Calculated properties

| formula | space group | method | result |
|---|---|---|---|
| TiNbCP | P63mc, #186 | DFT (r2SCAN) | unsigned quadrupole coupling constant (QCC) of Nb 16.3 MHz; highest nuclear quadrupole resonance frequency of niobium 2.72 MHz; electric field gradient Vzz at C 0.32 ×10²¹ V/m²; EFG asymmetry parameter η at the C site 0.00; electric field gradient Vzz at P -2.05 ×10²¹ V/m²; EFG asymmetry parameter η at the P site 0.00 |
| ZnBeS2 | Pmc21 | DFT (r2SCAN) | cell volume per atom 17 A^3/atom |